According to r2SCAN on r2SCAN+rVV10 geometries, a free-standing (111) film of 5 cation layers cut from cubic (Fm-3m) HfO2 (with 2 H2O taken up on each face per 44 Å² cell) (remark: not checked against measurements; the film left that phase as it relaxed, and what it became depends on the search) has an excess energy per surface area (mean of both faces, relative to the crystal and free H2O at 0 K) of -0.101 J/m².